Computed values

The etch step *In + *OH + HF(g) + NH3(g) → *In-F + H2O(g) + NH3(g) (HF turning OH into H2O, with NH3 as the proton's relay) on hydroxylated bixbyite-type In₂O₃(111), 3.4 bridging OH/nm² (periodic slab with a lateral area of 1.78 nm²) was studied in r2SCAN+rVV10, where its zero-point vibrational energy (ZPVE) correction to the coadsorption energy of the two unreacted molecules equals 0.18 eV and its ZPE contribution to the overall reaction energy (reactants and products both separated) equals 0.02 eV.
The etch step (*O)3SiF + HF(g) + NH3(g) → (*O)2SiF2 + *OH + NH3(g) (HF breaking the Si-O back bond, with NH3 as the proton's relay) on α-cristobalite SiO₂(101) with 4.9 ≡Si-OH per nm² (one OH per surface Si bearing it) (lateral cell area of 1.63 nm²) was studied in r2SCAN+rVV10 (remark: a proton is already shared or passed in the adsorbed state), where its zero-point contribution to E_coads of both molecules before reaction equals 0.20 eV.